Simulation summary

Mg3CdSn2O8 (Imm2, No. 44), neutral Cd antisite on the Mg site (Cd_{Mg}) (4-fold site), supercell of 28 atoms / r2SCAN / computed width of the largest electronic gap close to E_F 2.541 eV / computed occupied-unoccupied gap 2.541 eV